Computed values

## IrMoPtTa (Pmmm)
r2SCAN results
density of states within about 0.2 eV of the Fermi level: 0.454 states/eV per atom
mean Fermi velocity: 6.728 10⁵ m/s
Drude plasma energy (mean over directions): 6.233 eV
resistivity times mean free path, ρλ (mean over directions): 9.650 10⁻¹⁶ Ω m²

## HgO6Ti2Zn (R3), uniaxial strain ∥ [0001]: -1.2%
r2SCAN results
lowest optical phonon at the zone centre (negative if imaginary): 87.81 cm⁻¹
mean electronic relative permittivity: 5.846
long-wavelength refractive index (mean over directions): 2.418
birefringence (extraordinary less ordinary index): -0.213

## AsGa4In3P6 (R3m), +3% biaxial strain in (0001), no Poisson relaxation
r2SCAN results
remark: without LO-TO splitting
highest zone-center phonon: 363 cm⁻¹

## I3Mg3P (Pm)
LDA results
electron effective mass: 0.22 electron masses

## FeIrNi (I4mm)
BLYP results
magnetic moment: 0.95 μB per atom

## ErPt5 (P6/mmm)
PBEsol results
volume: 17.7 Å³ per atom

## AuIS (P-1)
PET-MAD-S 1.6+D3(BJ) (machine-learned potential) results
highest zone-centre vibration of the computed cell: 399.7 cm⁻¹

## AuInSnZr (Pmmm)
r2SCAN results
theoretical band gap: 0.00 eV